Sc5VN6 [P-3m1]; AM05 (remark: doubtful: it includes the strain energy of another functional's geometry); formation energy per atom: -2.05 eV atom⁻¹